Calculated properties

When Nb3Co3SnGeSi2 (space group Pm) (-1% uniaxial strain along [100]) is calculated with r²SCAN, the distance from Co to its farthest first-shell neighbor is 2.605 angstrom and the mean ε_trans is 0.371 %. We ran PBEsol on orthorhombic CoGe2 (space group Cmce, no. 64) (+1% uniaxial strain along [010]) and found that its distance from Co to its farthest first-shell neighbor is 2.508 angstrom and its mean ε_trans is -0.269 %. When orthorhombic NbMoRuCo (space group Pmmm, no. 47) (-1% biaxial strain in the (100) plane) is calculated with PBEsol, the distance from Co to its farthest first-shell neighbor is 2.721 angstrom and the strain perpendicular to the (100) plane is 1.274 %. When monoclinic RuCo4Si10 (space group C2/m, no. 12) (-1.5% uniaxial strain along [010]) is calculated with PBE, the distance from Co to its farthest first-shell neighbor is 2.388 angstrom and the mean ε_trans is 0.570 %. We ran PBEsol on monoclinic Zr2Ti2CoPt (space group C2/m, no. 12) (+1% biaxial strain in the (100) plane) and found that its distance from Co to its farthest first-shell neighbor is 2.663 angstrom and its strain perpendicular to the (100) plane is -1.024 %. We ran PBE on orthorhombic IrCo3 (space group Cmc21, no. 36) and found that its distance from Co to its farthest first-shell neighbor is 2.602 angstrom. We ran PBEsol on orthorhombic CoB (space group Pnma, no. 62) (+1% uniaxial strain along [100]) and found that its distance from Co to its farthest first-shell neighbor is 2.128 angstrom and its mean ε_trans is -0.313 %. We ran PBEsol on orthorhombic VCoSi (space group Amm2, no. 38) and found that its distance from Co to its farthest first-shell neighbor is 2.716 angstrom. We ran PBEsol on CoZrN2Cl (space group F222) (+2.4% biaxial strain in the (001) plane) and found that its distance from Co to its farthest first-shell neighbor is 1.774 angstrom and its strain perpendicular to the (001) plane is -2.251 %. We ran LDA on La2Co3Cu3 (space group Pmmm) (-2.4% biaxial strain in the (001) plane) (remark: doubtful) and found that its distance from Co to its farthest first-shell neighbor is 3.018 angstrom and its strain perpendicular to the (001) plane is 3.277 %. We ran PBEsol on orthorhombic FeCo3 (space group Pmm2, no. 25) (+0.5% biaxial strain in the (001) plane) and found that its distance from Co to its farthest first-shell neighbor is 2.497 angstrom and its strain perpendicular to the (001) plane is -0.452 %. When monoclinic CoNiSi4 (space group C2/m, no. 12) (+1% biaxial strain in the (001) plane) is calculated with LDA, the distance from Co to its farthest first-shell neighbor is 2.310 angstrom and the strain perpendicular to the (001) plane is -0.982 %. When monoclinic RuCoSi2 (space group P21, no. 4) (-2% biaxial strain in the (001) plane) is calculated with PBEsol, the distance from Co to its farthest first-shell neighbor is 2.855 angstrom and the strain perpendicular to the (001) plane is 2.057 %. When monoclinic CoRu3Si4 (space group Pm, no. 6) (-1.5% uniaxial strain along [100]) is calculated with PBE, the distance from Co to its farthest first-shell neighbor is 2.425 angstrom and the mean ε_trans is 0.525 %. When orthorhombic FeCoPtNi (space group Pmmm, no. 47) is calculated with PBE, the distance from Co to its farthest first-shell neighbor is 2.621 angstrom. We ran PBE on Fe3Co2Ni (space group Cmmm) (-0.5% uniaxial strain along [010]) and found that its distance from Co to its farthest first-shell neighbor is 3.042 angstrom and its mean ε_trans is 0.196 %.